DFT results

| formula | symmetry | system | measured | functional | remark | result |
|---|---|---|---|---|---|---|
| As3Te2S | #164 | - | - | vdW-DF-cx | - | cell volume per atom 24.1 Å3/atom |
| BaAg2SiS4 | I222 | gap: HSE06, wavelength: 589, thickness: 500 | - | r2SCAN+rVV10 | - | theoretical EP at the smallest direct gap 0.06 eV |
| AuRbS3 | #15 | - | - | AMSET without the carriers' screening of phonons (r2SCAN's bands fitted to HSE06's, with spin-orbit coupling) | - | p-type carrier mobility at 600 K computed with AMSET 1 cm2/V·s; AMSET power factor S²σ at optimal hole doping at 600 K 3.4 μW/(cm K²); AMSET-predicted Seebeck coefficient α at nh = 10¹⁹ cm⁻³ and T = 600 K 572 μV K⁻¹; dimensionless figure of merit at 600 K, optimized over hole concentration, for an assumed phonon thermal conductivity 0.19; AMSET-calculated p-type mobility at 600 K along the axis with the second-highest mobility 1 cm2/V·s; hole POP scattering rate at 600 K (undoped crystal) 815.4 per ps |
| CrMnLaSr3O8 | #38 | - | - | r2SCAN+U | - | B0 147 GPa |
| Tl2Pd | #140 | - | - | the Boltzmann equation for a metal (r2SCAN, scaled by Ziman's formula, with PBEsol's spin-orbit correction) | - | r2SCAN Ziman electron-phonon resistivity at 77 K, SOC-corrected where applicable 9.42 μΩ·cm |
| LiBO2 | I-42d | - | LiBO2 (P21/c): formation enthalpy -1032.2 kJ/mol (298.15 K) | r2SCANh | - | ΔHf -2.59 eV per atom |
| Ta2MnO6 | #136 | - | - | r²SCAN | - | shear elastic modulus 90 GPa; Young's modulus 233 GPa |
| Bi2RhCa | #129 | - | - | GGA-PBEsol | - | ΔHf -0.51 eV per atom |
| BaPdO3 | Pm-3m | - | - | r²SCAN | the magnetic order is undecided | magnetic moment 0.11 Bohr magnetons per atom |
| rock-salt HoSe | Fm-3m | (100) surface | - | r²SCAN | - | surface energy γ 0.48 J m⁻² |
| SnBa4Sb | #141 | - | - | r²SCAN | - | ρ 4.53 g/cm3; energy relative to the most stable decomposition products 25 meV atom⁻¹; E_coh 3.24 eV per atom; N(EF) 0.33 per eV per atom |
| AgCd2AlS4 | I-42m | (101) surface | - | r²SCAN | may be polar | surface energy γ 0.69 J m⁻² |
| CaAl4 | I4/mmm | (112) surface | - | r²SCAN | - | work function φ 3.98 eV |
| CdMgPo2 | #160 | - | - | r2SCAN+rVV10 | - | r2SCAN-BTE κl ∥ a at room temperature 2.70 W m-1 K-1; κ_lat,b (300 K, BTE, r2SCAN) 2.70 W m-1 K-1; κph ∥ c (300 K, BTE, r2SCAN) 2.67 W m-1 K-1; phonon mean-free-path at a normalised accumulated thermal conductivity of 0.5 at room temperature (Peierls–Boltzmann equation, r²SCAN) 88.2 nm; directionally averaged lattice thermal conductivity κl at room temperature for a monoisotopic composition (Peierls–Boltzmann equation, r2SCAN) 2.70 W m-1 K-1; 4ph scattering rate Γ_4ph normalised by the total rate for heat-carrying modes at room temperature (BTE with r2SCAN force constants) 41.0 % |
| Dy3CuO | Cmcm | (010) surface | - | r²SCAN | - | surface energy γ 1.21 J m⁻² |
| Ti2ZrN (10-10) surface | #194 | - | - | r²SCAN | - | work function φ 3.75 eV |
| Bi2Ca2Sr2O | #139 | - | - | r²SCAN | - | ε_elec from r2SCAN 8.29 |
| CoY3O6 | #36 | - | - | r²SCAN | - | ΔHf -3.20 eV per atom |
| 1T-PtS2 | P-3m1 | - | band gap 0.95 eV | HSE | - | theoretical band gap Eg 0.79 eV |
| La3In4Ge | I4/mcm | - | - | r2SCAN+rVV10 | - | magnetic moment 0.00 Bohr magnetons per atom |
| Mn4CaO8 | #2 | - | - | r2SCAN, with a whole hole | - | O K-edge XANES first-peak cross section (full core hole) 0.939 Mb; energy of the first absorption maximum at the oxygen K edge in the full-core-hole (FCH) approximation 530.0 eV; position of the first maximum in the first derivative of the full-core-hole O K-edge XAS spectrum 529.5 eV; photon energy of the most intense O 1s NEXAFS resonance with a full core hole 530.0 eV |
| Y4O4S3 | #8 | - | - | HSE06, of the electrons alone, at long wavelengths | - | n 2.298; optical anisotropy Δn 0.551 |
| InMo3Se3 | P63/m | - | - | r2SCAN+rVV10 | - | ρ 6.92 g/cm3; energy relative to the most stable decomposition products 6 meV atom⁻¹; E_coh 4.61 eV per atom |
| SrPdIn2 | Cmcm | (130) surface | - | r2SCAN+rVV10 | - | surface energy γ 0.91 J m⁻² |
| CdCu2SiTeS3 | #8 | - | - | r2SCAN's bands fitted to HSE06's (with spin-orbit coupling) | - | HSE06+SOC band gap of the bands used 1.70 eV |
| Ir3HoGe7 (0001) surface | #167 | - | - | r2SCAN+rVV10 | - | surface energy γ 1.56 J m⁻² |
| In5AgLa | #123 | - | - | GGA-PBEsol | - | B0 60 GPa |
| InRb2Ge4As7 | #8 | - | - | HSE | - | theoretical minimum vertical gap between the valence and conduction bands 0.12 eV |
| Sn3In3La2 (111) surface | #47 | - | - | r²SCAN | - | surface energy γ 0.70 J m⁻² |
| full-Heusler MnCo2Sb | - | - | - | r2SCAN+DMFT at 600 K with a fixed double counting, paramagnetic, with an assumed rate for phonons | - | ρ(T = 600 K) calculated within DMFT 141.3 μΩ·cm; thermopower S (DMFT, PM phase, 600 K) -34 μV K⁻¹ |
| Heusler Co2FeGe | Fm-3m | (211) surface | - | r²SCAN | - | work function φ 4.28 eV |
| HfTeO5 (11-2) surface | #15 | - | - | r²SCAN | - | surface energy γ 0.96 J m⁻² |